Calculated properties

crystal & space group & system & functional & result \\
\hline
cobalt nickel germanide (CoNi3Ge4) & Pm, no. 6 & - & r²SCAN & shear modulus 74 GPa; Young's modulus 191 GPa \\
strontium rhodium antimonide (Sr2Rh2Sb) & C2/c, no. 15 & (110) facet & r2SCAN+rVV10 & surface energy 1.0 J/m² \\
Ir-Pt compound Ir2Pt & P-3m1, no. 164 & (0001) facet & r²SCAN & surface energy 1.9 J/m² \\
Pt-Ga compound Pt3Ga & P4/mbm, no. 127 & (101) facet & the study of adsorption in HSE06 (starting from r2SCAN's structures) & adsorption energy of CO by HSE06 -1.939 eV \\
scandium ruthenium silicide (Sc2Ru3Si4) & C2/c, no. 15 & - & r²SCAN & shear modulus 102 GPa; Young's modulus 258 GPa \\
Ta-Nb-W compound Ta4NbW4 & I4/mmm, no. 139 & (301) facet & r²SCAN & work function 4.8 eV \\
YMg2Cu9 & P63/mmc & - & r²SCAN & adsorption energy of S by r2SCAN -3.179 eV \\
Ag2BeGeTe4 & I-4, no. 82 & - & r2SCAN+rVV10 & bulk modulus 51 GPa \\